ZnCN3H6I3 [P1]
functional: r²SCAN+rVV10
second-order elastic constant C24: 1.7 GPa
second-order elastic constant C25: -2.5 GPa
second-order elastic constant C26: 0.7 GPa
second-order elastic constant C34: 0.9 GPa
second-order elastic constant C35: -3.5 GPa
second-order elastic constant C36: -0.8 GPa

Al2Se5 [C2/m]
functional: r²SCAN+rVV10
second-order elastic constant C44: 22.7 GPa
second-order elastic constant C55: 10.1 GPa
second-order elastic constant C66: 8.6 GPa
second-order elastic constant C15: -0.1 GPa
second-order elastic constant C25: -2.3 GPa
second-order elastic constant C35: 6.5 GPa